Simulation summary

Q: What does MACE-MPA-0 (machine-learned potential) give for Ga4GeSb2Te (I-42m, no. 121)?
A: The lowest optical phonon at the zone centre (negative if imaginary) is 56.12 cm⁻¹.